Computed values

We ran ωB97M-V/C-PCM//B3LYP-D4 with no outer waters on the aqueous-phase reaction of [Al(C<sub>2</sub>H<sub>3</sub>O<sub>2</sub>)<sub>2</sub>(H<sub>2</sub>O)<sub>4</sub>]⁺ with C<sub>2</sub>H<sub>3</sub>O<sub>2</sub>⁻ giving [Al(C<sub>2</sub>H<sub>3</sub>O<sub>2</sub>)<sub>3</sub>(H<sub>2</sub>O)<sub>3</sub>] + H<sub>2</sub>O (ligand, in any protonation state: acetate) (remark: the same calculation in ωB97M-V/SMD missed its lab check) and found that its log10 of the binding constant at 25 °C is 14.6. We ran ωB97M-V/C-PCM//B3LYP-D4 with no outer waters on the formation of [PbF(H<sub>2</sub>O)<sub>3</sub>]⁺ from [Pb(H<sub>2</sub>O)<sub>6</sub>]²⁺ and F⁻ in aqueous solution with release of 3 H<sub>2</sub>O (remark: the same calculation in ωB97M-V/SMD missed its lab check) and found that its log10 of the binding constant at 25 °C is 18.7. When the aqueous equilibrium [Fe(H2O)6]³⁺ + C4H4O6²⁻ ⇌ [Fe(C4H4O6)(H2O)4]⁺ + 2 H2O (ligand, in any protonation state: L-tartrate) is calculated with PBE0-D3(BJ)/SMD//B3LYP-D4 with no outer waters (remark: the same calculation in ωB97M-V/SMD missed its lab check; the method's mean absolute error on like measurements is 8.8 log units), the log10 of the binding constant at 25 °C is 24.6. We ran ωB97M-V/SMD//B3LYP-D4 with 12 explicit outer waters plus a DLPNO-CCSD(T) correction found without them on the solution equilibrium [Sc(H<sub>2</sub>O)<sub>7</sub>]^3+ + C<sub>2</sub>H<sub>4</sub>NO<sub>2</sub>^- <=> [Sc(C<sub>2</sub>H<sub>5</sub>NO<sub>2</sub>)(OH)(H<sub>2</sub>O)<sub>4</sub>]^2+ + 2 H<sub>2</sub>O with water as the solvent (ligand, in any protonation state: glycinate) (remark: the same calculation in ωB97M-V/SMD missed its lab check; the method's mean absolute error on like measurements is 2.3 log units) and found that its log10 of the binding constant at 25 °C is 8.8. When the binding of the C<sub>2</sub>H<sub>2</sub>N<sub>3</sub>⁻ anion to [Ni(H<sub>2</sub>O)<sub>6</sub>]²⁺ yielding [Ni(C<sub>2</sub>H<sub>2</sub>N<sub>3</sub>)(H<sub>2</sub>O)<sub>5</sub>]⁺ + H<sub>2</sub>O in water (ligand, in any protonation state: 1,2,3-triazole) is calculated with PBE0-D3(BJ)/SMD//B3LYP-D4 with no outer waters (remark: the same calculation in ωB97M-V/SMD missed its lab check; the method's mean absolute error on like measurements is 8.8 log units), the log10 of the binding constant at 25 °C is 11.8. When the solution equilibrium [In(H<sub>2</sub>O)<sub>6</sub>]^3+ + C<sub>2</sub>H<sub>4</sub>NO<sub>2</sub>^- <=> [In(C<sub>2</sub>H<sub>4</sub>NO<sub>2</sub>)(H<sub>2</sub>O)<sub>4</sub>]^2+ + 2 H<sub>2</sub>O with water as the solvent (ligand, in any protonation state: glycinate) is calculated with r²SCAN-D4/SMD//B3LYP-D4 with 12 explicit outer waters (remark: the same calculation in ωB97M-V/SMD missed its lab check; the method's mean absolute error on like measurements is 1.9 log units), the log10 of the binding constant at 25 °C is 7.6. We ran PBE0-D3(BJ)/SMD//B3LYP-D4 with no outer waters on the aqueous equilibrium [Co(C2H4NO2)(H2O)4]⁺ + C2H4NO2⁻ ⇌ [Co(C2H4NO2)2(H2O)2] + 2 H2O (ligand, in any protonation state: glycinate) (remark: the same calculation in ωB97M-V/SMD missed its lab check; the method's mean absolute error on like measurements is 8.8 log units) and found that its log10 of the binding constant at 25 °C is 10.1. We ran ωB97M-V/C-PCM//B3LYP-D4 with no outer waters on the aqueous equilibrium [Hf(H2O)8]⁴⁺ + Cl⁻ ⇌ [HfCl(H2O)7]³⁺ + H2O (remark: the same calculation in ωB97M-V/SMD missed its lab check) and found that its log10 of the binding constant at 25 °C is 11.6.